Computed values

Formula  Symmetry  Case  Theory  Remark  Result
InGaZnO4  P2/m  interstitial F next to interstitial F, Ga and Zn ordered in rows, charge -2, on the O site with 2 Ga at 1.90 Å and 2 Zn at 1.99 to 2.34 Å  r2SCAN  -  Bader charge of Zn (one atom 3.7 Å from the defect's centre) 1.38 e; Bader charge of Zn (one atom 3.8 Å from the defect's centre) 1.36 e
unfunctionalized (101̄0) face of ZnO in the wurtzite structure  -  surface Zn atom (bonded to 2 O, and to N of the adsorbate; 0.2 Å above the adsorbate-free surface's top heavy atom) beside the adsorbed product of the step Hf(NMe2)4 → Hf(NMe2)3* + NMe2*, at a coverage of 0.75/nm²  r2SCAN on r2SCAN+rVV10 geometries  the product may have lower forms  Bader charge of Zn (ground state) 1.21 e; Bader charge of Zn (with the core hole, counting its charge) 1.78 e
one Zn atom on free-standing monolayer h-BN with a six-atom hole (one ring) whose 6 rim atoms each carry one H  -  where it lands  r2SCAN+rVV10  -  Bader charge of Zn 0.04 e; Hirshfeld moment of Zn 0.00 μB; net spin moment 0 μB; shortest Zn-H distance 3.18 Å; shortest Zn-B distance 3.82 Å
Zn_W substitutional defect in amorphous WN  -  average over sites  r2SCAN  a learned potential made the glass  Bader charge of Zn 0.91 e; Bader volume of Zn 10.3 Å³; magnetic moment of Zn 0.0 μB; distance from Zn to its nearest atom 2.01 Å
wurtzite aluminium nitride  P6₃mc  nitrogen vacancy adjacent to zinc replacing aluminum, charge 0, atom: Zn with 3 N at 2.02 Å, part of the defect  r2SCAN  the vacancy's electrons may be shared out unevenly  Bader charge of Zn (ground state) 0.78 e
bare NiAl(110)  -  Zn atom (bonded to 2 C, and to 2 Al of the surface) of intact adsorbed ZnMe2, coverage 1.08 per nm²  r2SCAN on r2SCAN+rVV10 geometries  at best metastable, as a reacted form is lower  Bader charge of Zn (ground state) 0.53 e; Bader charge of Zn (with the core hole, counting its charge) 0.79 e; adsorbate's gain of Bader electrons with the core hole (which overstates the charge transfer) 0.75
bare W(110)  -  Zn atom (in C2H5Zn; bonded to C, and to 3 W of the surface) of reacted ZnEt2 (split into C2H5Zn (on W) and C2H5 (on W)), coverage 0.88 per nm²  r2SCAN on r2SCAN+rVV10 geometries  other products may be lower  Bader charge of Zn (ground state) 0.25 e; Bader charge of Zn (with the core hole, counting its charge) 0.45 e; adsorbate's gain of Bader electrons with the core hole (which overstates the charge transfer) 0.85
interstitial Zn atom in fluorinated silicate glass (SiOF) containing 7% F  -  charge state q = 0, arithmetic mean over cells  r2SCAN  the glass is a bond-switching model  Bader charge of Zn (at the transition state of migration) 0.14 e; net spin moment (at the transition state of migration) 0 μB; distance from Zn to its nearest atom (at the transition state of migration) 2.66 Å; strain energy of the glass (at the transition state of migration) 0.40 eV